non-passivated (11-20) surface of 4H-SiC, surface Si atom (bonded to 3 C, and to Cl of the adsorbate; 0.2 Å below the adsorbate-free surface's top heavy atom; one of 2 alike) beside reacted BCl3 (split into BCl2 (on C and Si) and Cl (on Si)), coverage 0.93 per nm² by r²SCAN+rVV10 (remark: other products may be lower) -> shortest bond length Si-C 1.76 Å, longest bond length Si-C 1.88 Å, bond length Si-Cl (to the adsorbate) 2.33 Å